compound & symmetry & system & theory & hole effective mass (harmonic mean over directions) [m0] \\
\hline
Ge₂H₁₂B₂N₂ & P2₁/c & at 3 GPa & rVV10 & 1.274 \\